LAK gives wurtzite ZnO [P63mc, no. 186] a vL of 6.13 km/s, a transverse acoustic velocity of 2.84 km/s and a Debye temp. of 412 K. Experiment gives it a longitudinal speed of sound of 6.4 km/s (zincite), a transverse speed of sound of 2.84 km/s (293 K) and a Debye temperature of 416 K (wurtzite, calorimetric, low-temperature limit).